Simulation summary

* Pt2Ni2GeSi3 [Pm]: revPBE density of states within about 0.2 eV of the Fermi level 0.270 states/eV per atom
* tetragonal Sr₂TiRuO₆ (strontium titanium ruthenium oxide) [P4/mbm]: DFT (PBEsol) (remark: doubtful: it includes the strain energy of another functional's geometry) energy relative to the I4/m order 15.66 meV/atom
* zinc-blende SiGe: DFT (PBE) bulk modulus 75 GPa
* tetragonal NaLiAsPN₄ [I4̄], uniaxial ε_[001] = +1.5%, ε_⊥ = 0: HSE06@PBE computed smallest direct gap 5.894 eV
* monoclinic Bi₂CSe [Cm]: DFT (PBE) volume 23.3 Å³/atom
* orthorhombic AgCuCd intermetallic [Imma], ε_[001] = +1.5%, uniaxial: PBE+SOC density of states within about 0.2 eV of the Fermi level 0.349 states/eV per atom
* orthorhombic SnSi₃C₂Ge₂ [Pmm2], (001) in-plane biaxial strain of +3%: DFT (r2SCAN) longest distance from Ge to its first shell of neighbours 2.448 Å, strain normal to the (001) plane -2.309 %
* LiNbO3-type MgSiO₃: DFT (r2SCAN) (remark: doubtful: it includes the strain energy of another functional's geometry) formation energy -2.90 eV/atom; vs experiment: MgSiO3 (enstatite (orthorhombic), Pbca): formation enthalpy = -1546.8 kJ/mol (298.15 K)
* In4GaSb2As3 [R3m]: DFT (PBE) density 5.309 g/cm³, mean distance to the nearest neighbour 2.688 Å, lattice constant a 4.447 Å, lattice constant c 54.62 Å, mean distance from the Sb site to its 4 nearest neighbours 2.792 Å
* monoclinic MgSnGe₂As₄ [Cm]: DFT (r2SCAN) volume 25.2 Å³/atom
* SnBiVTe4 [R3m]: rev-vdW-DF2 net magnetic moment 0.30 μB/atom
* tetragonal AgY₂Ge₂ (silver yttrium germanide) [P4/mbm], (100) in-plane biaxial strain of +2%: DFT (PBEsol) (remark: doubtful: the average over energy may be far from the value at the Fermi level itself, and can even change the other way) density of states within about 0.2 eV of the Fermi level 0.508 states/eV per atom
* trigonal VAsBr [P3m1], uniaxial ε_[11̄00] = +2%, ε_⊥ = 0: PBE+D3(BJ) mean distance to the nearest neighbour 2.491 Å, shortest distance from As to its first shell of neighbours 2.460 Å, longest distance from As to its first shell of neighbours 2.481 Å
* cubic Al₄As₃P [P4̄3m]: DFT (PBEsol) Poisson's ratio (Hill average) 0.269, Vickers hardness (empirical estimate) 5.965 GPa, longitudinal speed of sound in a polycrystal 6.130 km/s, transverse speed of sound in a polycrystal 3.445 km/s, elastic Debye temperature 403.2 K
* tetragonal Fe₂Ni₂N (iron nickel nitride) [P4/mmm], (001) plane strained biaxially by +2.4%, remaining dimensions unchanged: DFT (PBEsol) net magnetic moment 1.27 μB/atom
* tetragonal KLaSn₂O₆ (potassium lanthanum tin oxide) [P4/mmm]: DFT (PBEsol) elastic constant C33 301.1 GPa, elastic constant C44 76.67 GPa, Poisson's ratio (Hill average) 0.265, longitudinal speed of sound in a polycrystal 6.572 km/s, transverse speed of sound in a polycrystal 3.719 km/s, elastic Debye temperature 518.4 K